DFT results

Crystal & Symmetry & System & Theory & Mean outward shift of the defect site's first shell of neighbours [Å] & Largest shift of a host atom [Å] \\
\hline
Ga2Al3P5 (gallium aluminum phosphide) & No. 44 & neutral P on the Ga site (P_{Ga}), 30-atom simulation cell & DFT (PBEsol) & 0.025 & 0.034 \\
B2 NiAl & No. 221 & neutral Al on the Ni site (Al_{Ni}), 32-atom simulation cell & DFT (PBEsol) & 0.101 & 0.101 \\
Be3CdS2Te2 & No. 160 & neutral Cd vacancy (V_{Cd}), 32-atom simulation cell & DFT (PBE) & -0.162 & 0.221 \\
Zn6S5Se & No. 156 & neutral Zn vacancy (V_{Zn}) (site 2 of 6), 36-atom simulation cell & DFT (PBEsol) & -0.195 & 0.222 \\
PtNi3Si4 (platinum nickel silicide) & No. 146 & neutral Si on the Pt site (Si_{Pt}), 32-atom simulation cell & DFT (r2SCAN) & 0.022 & 0.336 \\
Ni4AuCuSn2 & R-3m & neutral Cu-on-Au antisite, 32-atom cell & DFT (PBEsol) & -0.075 & 0.092 \\
TaSiC2 & R3m & neutral Si vacancy, 28-atom cell & DFT (r2SCAN) & 0.361 & 0.406 \\
WIr3O8 (tungsten iridium oxide) & No. 71 & neutral O vacancy (V_{O}) (site 3 of 3), 24-atom simulation cell & DFT (PBE) & -0.081 & 0.105 \\
Sn2GeSiO8 & No. 35 & neutral O vacancy (V_{O}) (site 3 of 4), 24-atom simulation cell & DFT (PBE) & -0.148 & 0.541 \\
Ag2Li4BiSb (silver lithium bismuth antimonide) & No. 129 & neutral Bi on the Sb site (Bi_{Sb}), 32-atom simulation cell & DFT (PBEsol) & 0.040 & 0.076 \\
wurtzite MgTe & No. 186 & neutral Mg vacancy (V_{Mg}), 36-atom simulation cell & DFT (PBE) & -0.061 & 0.131 \\
monoclinic HfO2 & - & neutral O vacancy (V_{O}) (3-fold site), 24-atom simulation cell & DFT (PBE) & -0.017 & 0.069 \\
W2SiGe & No. 25 & neutral Si vacancy (V_{Si}), 32-atom simulation cell & DFT (PBE) & -0.034 & 0.174 \\
cubic SrTiO3 & - & neutral Ti on the Sr site (Ti_{Sr}), 40-atom simulation cell & DFT (PBE) & -0.044 & 0.044 \\
LiCu3 & Fmmm & neutral Cu vacancy (site 2 of 2), under -0.5% of biaxial strain in the (110) plane, 32-atom cell & DFT (PBE) & -0.008 & 0.125 \\
In5AlP2As4 & No. 6 & neutral Al on the In site (Al_{In}) (site 3 of 5), 24-atom simulation cell & DFT (PBE) & -0.135 & 0.154 \\